First-principles data

Formula; Symmetry; Functional; ε′(633 nm); Im(ε) at 633 nm
MoPd6Ag; #123; r2SCAN meta-GGA; -13; 40
LaTiRh; #129; r2SCAN meta-GGA; 5.6; 17
SrPt3Ge2; #194; r2SCAN meta-GGA; -0.85; 9.4
HfZr4Cu; #123; r2SCAN meta-GGA; -7.0; 18
TmPd2In; #225; r2SCAN meta-GGA; -8.6; 5.1
Zr3Co3Zn; #63; r2SCAN meta-GGA; -0.50; 27
La3Nb2P2N4; #139; r2SCAN meta-GGA; 15; 9.3
Ta5NbPt2; #115; r2SCAN meta-GGA; 0.90; 36
ScFeAl; #74; r2SCAN meta-GGA; -2.6; 17
Sr3BiTe4; #139; r²SCAN+rVV10; 3.7; 0.23
Ba2Ag3Ga5; P-4m2; r2SCAN meta-GGA; -8.0; 17
TlCu6O8Br; #225; r2SCAN meta-GGA; 5.7; 6.1
Ti3Al5; Pmmm; r2SCAN meta-GGA; -0.35; 21
Nb2NiTe2Se4; #12; r²SCAN+rVV10; 9.2; 11
La2PtGa2; #12; r2SCAN meta-GGA; -3.6; 13
La3Pd4Ag2; C2/m; r2SCAN meta-GGA; -2.3; 14